Computed values

When monoclinic ScYN2 (space group C2/m) is calculated with PBE (remark: without LO-TO splitting), the highest phonon wavenumber at q = 0 (without LO–TO splitting) is 596 cm^-1.

When a (001) film of MgS (about 10 Å thick, with Ca for the outermost Mg) is calculated with PBEsol, the electron affinity (EA) is 2.1 eV.

When PdNiSi2 (space group P21/m) is calculated with PBEsol, the volume per atom is 13 A^3/atom.

We ran PBEsol on a Mg_Ga center (site 2 of 4) in trigonal Ga2InN3 (space group P3m1) (with 25% magnesium) (remark: doubtful) and found that its net spin magnetic moment per cell is 0.490 Bohr magnetons and its highest spin moment of any atom is 0.387 Bohr magnetons.

When a (001)-oriented surface of orthorhombic Fe2Mn (space group Fmmm) (17.8-Å-thick slab) is calculated with PBE, the total magnetic moment per atom is 1.7 μB/atom.

When a Zn_Ga center in rhombohedral GaAlAsBi (space group R3m) (substitution level 1/7) is calculated with PBE (remark: doubtful: it includes the strain energy of another functional's geometry), the substitutional energy is 0.1 eV.

When a (100)-oriented surface of orthorhombic RuMnP2 (space group Pmn21) (5.9-Å-thick slab) is calculated with PBEsol (remark: doubtful), the work function Φ is 4.8 eV.

When a (100)-oriented surface of orthorhombic FeNi3 (space group Pmmn) (4.0-Å-thick slab) is calculated with PBEsol, the total magnetic moment per atom is 1.2 μB/atom.

We ran vdW-DF on a (10-10)-oriented surface of trigonal Fe2Cr (space group P-3m1) (13.7-Å-thick slab) and found that its calculated band gap is 0.0 eV.

We ran r2SCAN on the (11-20) surface of ilmenite-type ZnGeO3 (space group R-3) (10.0 Å film) and found that its electron affinity (EA) is 5.2 eV.

We ran PW91 on monoclinic ordered Cd0.5Mg0.375Zn0.125Se0.375Te0.625 (space group Pm) (remark: doubtful: it includes the strain energy of another functional's geometry) and found that its mixing energy relative to Cd4Zn4Se3Te5 and Cd4Mg4Se3Te5 in the Pm structure is 8.219 meV per atom.

When a (11-20)-oriented surface of trigonal Ge3SSeTe (space group P3m1) (6.0-Å-thick slab) is calculated with r2SCAN (remark: doubtful: it includes the strain energy of another functional's geometry), the surface energy σ is 0.3 J m⁻².

We ran PBE on the (100) surface of Hg2MgSTe2 (space group Imm2) (4.5 Å film) (remark: doubtful: it includes the strain energy of another functional's geometry) and found that its surface energy σ is 0.2 J m⁻².

We ran HSE06 on a sheet of AgP2BiS6 and found that its calculated widest band gap in the vicinity of the Fermi level is 3.062 eV and its calculated energy separation between the highest filled and lowest empty states is 3.062 eV.

When Cs2NaGaCl6 (space group R-3m) is calculated with PBE+D3(BJ), the mh* (harmonic average over directions) is 2.079 m_0.

When Sc2In3AlN6 (space group P2/m) is calculated with LDA (remark: doubtful: it includes the strain energy of another functional's geometry), the mixing energy relative to Sc5AlN6 and In5AlN6 in the P2/m structure is 55.02 meV per atom.

We ran PBEsol on trigonal ordered Sn0.25Si0.75 (space group P3m1) and found that its volume per atom is 23 A^3/atom.

When a two-dimensional (2D) nanosheet of trigonal ordered GaSe0.5S0.5 (space group P3m1) (2L) is calculated with PBE+D3(BJ), the mean nearest-neighbor separation is 2.419 Å, the out-of-plane distance between the outermost atoms is 12.60 Å and the mean layer spacing is 7.851 Å.

When a V_Zn^{0} center (site 1 of 3) in trigonal ordered Mg0.5Zn0.5Se (space group P3m1) (36 atoms/cell) is calculated with SCAN, the net spin magnetic moment per cell is 2 Bohr magnetons and the highest spin moment of any atom is 0.299 Bohr magnetons.

We ran PBE on trigonal GaIn2B3N3P3 (space group P31m) and found that its volume per atom is 13 A^3/atom.

We ran r2SCAN on an In_Sn center in rutile SnO2 (substitution level 1/8) (remark: doubtful: it includes the strain energy of another functional's geometry) and found that its substitutional energy is 2.6 eV.

When tetragonal SnBaF4 (space group P4/nmm) is calculated with HSE06@PBE, the calculated band gap is 4.5 eV.

When a (110)-oriented surface of tetragonal ordered Mg0.5Cd0.5Se (space group I-42d) (6.4-Å-thick slab) is calculated with PBEsol, the ionization energy is 5.9 eV.

Experiment gives Ge3N4 (phase not stated) a formation enthalpy of -65.27 kJ/mol (298 K). We ran PBEsol on cubic Ge3N4 (space group I-43d) (remark: doubtful) and found that its formation energy is -0.1 eV per atom.